DFT results

formula & symmetry & system & method & remark & result \\
\hline
NaLiZnTe$_2$ & P3m1 & mercury atom occupying a sodium lattice site, 1 in 9 & DFT-LDA & doubtful & net magnetic moment of the simulation cell (spin only) 0.256 μB; maximum spin magnetic moment on a single atom 0.058 μB \\
LaAgPb & P6$_3$mc & (11$\bar{2}$0) facet, 4.9 Å film & DFT-LDA & - & ionization potential (IP) 4.16 eV \\